According to r²SCAN+D3(BJ), Ti2SiPTe2 (P-4m2) has a crystal density of 5.699 g/cm³, an average nearest-neighbour interatomic distance of 2.633 angstrom, a lattice parameter a of 3.506 angstrom, a lattice parameter c of 9.719 angstrom and a mean P-site bond distance (CN = 8) of 2.535 angstrom.